{"compound": "Ta-Ir compound TaIr", "space_group": "Pmma", "system": "(001) slab, 9.6 Å thick layer", "method": "HSE12s", "work function [eV]": 4.24}
{"compound": "cobalt zinc germanide Co₂ZnGe", "space_group": "P4/mmm", "system": "(110) slab, 4.0 Å thick layer", "method": "HISS", "magnetic moment [μB/atom]": 0.93}
{"compound": "InSbSeTe₂", "space_group": "R3̄m", "system": "2D sheet, 1-layer slab", "method": "HSE06+D3", "theoretical smallest direct gap [eV]": 1.224}
{"compound": "Ru-Co-Ni compound RuCo₂Ni", "space_group": "R3m", "system": "(112̄0) slab, 6.3 Å thick layer", "method": "PBEsol", "work function [eV]": 4.61}
{"compound": "Ti2Pd", "system": "(101) film, about 12 Å thick", "method": "HISS", "density of states within about 0.2 eV of the Fermi level [states/eV per atom]": 0.549}
{"compound": "wurtzite aluminium nitride", "system": "palladium on the aluminum site, 1-in-36 replacement", "method": "r2SCAN+rVV10", "theoretical widest gap near the Fermi level [eV]": 2.525, "theoretical gap between filled and empty levels [eV]": 0.891, "experiment": "undoped AlN (wurtzite, P63mc): band gap 5.9 eV (300 K)"}
{"compound": "Y-Pt-Zn compound Y₆PtZn₅", "space_group": "Cmmm", "method": "PBEsol", "density of states within about 0.4 eV of the Fermi level [states/eV per atom]": 0.736, "shear modulus (Hill average) [GPa]": 35.67, "Young's modulus (Hill average) [GPa]": 92.27, "Poisson's ratio (Hill average)": 0.293, "longitudinal speed of sound in a polycrystal [km/s]": 4.240, "transverse speed of sound in a polycrystal [km/s]": 2.292}
{"compound": "NbTe2", "space_group": "Cm", "method": "PBEsol+DMFT", "largest lasting moment of a d shell in the paramagnet [μB]": 0.296, "largest instantaneous moment of a d shell [μB]": 1.761, "mass enhancement of the quasiparticles": 1.191}
{"compound": "SrYPt2P2", "space_group": "P-3m1", "system": "neutral B interstitial, 24-atom cell", "method": "HISS", "density of states within about 0.4 eV of the Fermi level [states/eV per atom]": 0.243}
{"compound": "half-Heusler LiGaSi", "system": "(110) slab, 4.1 Å thick layer", "method": "r2SCAN", "mean distance to the nearest neighbour [Å]": 2.459, "distance between the film's outermost nuclei [Å]": 3.043, "shortest distance between two atoms [Å]": 2.402}
{"compound": "Ag-Al compound AgAl₇", "space_group": "P4/mmm", "system": "neutral aluminum interstitial, in the aluminum-rich limit, using a cell of 32 atoms", "method": "r2SCAN+D3(BJ)+SOC", "remark": "doubtful", "formation energy [eV]": 2.66}
{"compound": "Ba3Ir4In4", "space_group": "I-42m", "system": "neutral Ir vacancy, 33-atom cell, from the pure elements", "method": "MS0", "remark": "doubtful: it includes the strain energy of another functional's geometry", "formation energy [eV]": 0.76}